DFT results

crystal  symmetry  system  functional  remark  migration barrier for diffusion within the (100) plane (without zero-point energy) [eV]  migration barrier for diffusion within the (100) plane (with zero-point energy) [eV]
dinickel silicide  #62  interstitial C (Cᵢ) diffusion  r2SCAN  not checked against measurements  1.34  1.30